First-principles data

When Os2Sb2TeS (space group P-1) (-1.2% uniaxial strain along [010]) is calculated with r2SCAN, the electron effective mass is 0.52 m₀.